Calculated properties

copper indium disulfide (010) [No. 8] by RPBE (remark: on (010), next to In and S) => dissociative chemisorption energy of H2 with fragments on neighbouring sites at the RPBE level 0.19 eV
LiPtAsS2 [No. 4] by r2SCAN meta-GGA => splitting between the top two valence bands at the VBM 0.03 eV